Simulation summary

CoAuS2 (No. 166) by r2SCAN + spin-orbit coupling (remark: The undoped crystal's own electrons and holes change the coefficient by 10 μV/K or more up to 10¹⁹ per cm³ at 600 K and up to 10²⁰ at 900 K, and the second set's often at heavier doping and lower temperature too. Those values, of which some even have their sign reversed, hang on the gap, and on giving electrons and holes the same relaxation time. r2SCAN usually makes a gap too narrow. HSE06 gives these bands a gap of 1.19 eV) => σ/τ at zero doping and T = 300 K 0.00039 ×10¹⁸ per Ω m s, σ/τ at zero doping and T = 600 K 0.11 ×10¹⁸ per Ω m s, σ/τ at zero doping and T = 900 K 0.96 ×10¹⁸ per Ω m s
CuSnSeF (P4/nmm) by r2SCAN + spin-orbit coupling (remark: The undoped crystal's own electrons and holes change the coefficient by 10 μV/K or more up to 10¹⁸ per cm³ at 600 K and up to 10¹⁹ at 900 K, and the second set's often at heavier doping and lower temperature too. Those values, of which some even have their sign reversed, hang on the gap, and on giving electrons and holes the same relaxation time. r2SCAN usually makes a gap too narrow. HSE06 gives these bands a gap of 1.23 eV) => relaxation-time-normalized electrical conductivity of the undoped crystal parallel to the a axis at 600 K 0.015 ×10¹⁸ per Ω m s, relaxation-time-normalized electrical conductivity of the undoped crystal parallel to the a axis at 900 K 0.32 ×10¹⁸ per Ω m s, σ_cc/τ at zero doping and T = 600 K 0.0087 ×10¹⁸ per Ω m s, σ_cc/τ at zero doping and T = 900 K 0.17 ×10¹⁸ per Ω m s
La5B4N9 (Pbcm) by r2SCAN + spin-orbit coupling => σ/τ at zero doping and T = 900 K 0.00044 ×10¹⁸ per Ω m s
MgHgSi2P4 (I-4) by r2SCAN + spin-orbit coupling => relaxation-time-normalized electrical conductivity of the undoped crystal parallel to the a axis at 900 K 0.00023 ×10¹⁸ per Ω m s, σ_cc/τ at zero doping and T = 900 K 0.00015 ×10¹⁸ per Ω m s
orthorhombic silicon diphosphide (No. 55) by r2SCAN + spin-orbit coupling => σ/τ at zero doping and T = 900 K 0.0026 ×10¹⁸ per Ω m s
lanthanum silver oxysulfide (No. 129) by r2SCAN + spin-orbit coupling => σ/τ at zero doping and T = 900 K 9.9e-05 ×10¹⁸ per Ω m s
Bi3InSe6 (No. 160) by HSE06 + spin-orbit coupling => relaxation-time-normalized electrical conductivity of the undoped crystal parallel to the a axis at 300 K 0.0031 ×10¹⁸ per Ω m s, relaxation-time-normalized electrical conductivity of the undoped crystal parallel to the a axis at 600 K 0.15 ×10¹⁸ per Ω m s, relaxation-time-normalized electrical conductivity of the undoped crystal parallel to the a axis at 900 K 0.74 ×10¹⁸ per Ω m s
CdPd3O4 (Pm-3n) by r2SCAN + spin-orbit coupling (remark: The undoped crystal's own electrons and holes change the coefficient by 10 μV/K or more up to 10²⁰ per cm³ at 300 K, up to 10²¹ at 600 K and up to 10²¹ at 900 K, and the second set's often at heavier doping and lower temperature too. Those values, of which some even have their sign reversed, hang on the overlap, and on giving electrons and holes the same relaxation time. r2SCAN can close a real gap) => σ/τ at zero doping and T = 300 K 14 ×10¹⁸ per Ω m s, σ/τ at zero doping and T = 600 K 25 ×10¹⁸ per Ω m s, σ/τ at zero doping and T = 900 K 35 ×10¹⁸ per Ω m s